First-principles data

crystal, system, theory, remark, result
amorphous SiO₂ with 4.1 OH/nm², "reaction BuCCH → C6H9* + H* (by C-H scission, opening one of the surface's Si-O bonds; BuCCH = 1-hexyne), 1.45 nm² supercell", r2SCAN+rVV10, this method missed its lab check on barriers; a higher saddle may lie on the way; one patch of a glass that a learned potential made; the slab has a lower form, activation barrier from the adsorbed state 2.18 eV; energy of the transition state with respect to the separated reactants 1.22 eV
slab of Si(111) whose top-layer atoms are each capped with one H, "etch step (*Si)SiI3 + HCl(g) → *SiH + SiI3Cl(g) (HCl breaking the last Si-Si back bond), 1.15 nm² surface cell", HSE06-D3(BJ)//r2SCAN+rVV10, r2SCAN+rVV10 missed its lab check on barriers; a lower path may exist, "activation energy from the adsorbed state 2.50 eV; energy of the transition state with respect to the infinitely separated reactants 2.23 eV; backward activation energy Ea,b (adsorbed products as reference) 2.77 eV; overall energy barrier (largest increase from any state to a subsequent one, including desorption) 2.50 eV"